Q: What does rev-vdW-DF2 give for SiH2CH3 adsorbed on Si-terminated PtSi(011) (axes b < a < c) precovered with 3.8 CH2CHCH2 per nm² (supercell area of 1.58 nm²)?
A: The shortest bond between an Si atom of the adsorbate and an Si atom of the surface is 2.37 Å, the carbon–hydrogen bond length in the adsorbate is 1.10 Å, the carbon–silicon bond length in the adsorbate is 1.89 Å and the silicon–hydrogen bond length in the adsorbate is 1.50 Å.

Task: estimate the rev-vdW-DF2 result for SiH₂I on the Si-terminated tetragonal WSi₂(112) surface at an initial Cl coverage of 8.0 atoms/nm² (supercell area of 1.24 nm²) (remark: the surface itself rearranges; the layer rearranges into a higher form than its reference, and a lower one may exist; the layer has a lower arrangement that the search missed; may include a further rebuilding of the surface).
Answer: shortest bond between an Si atom of the adsorbate and an Si atom of the surface 2.38 Å, silicon–hydrogen bond length in the adsorbate 1.49 Å and silicon–iodine bond length in the adsorbate 2.46 Å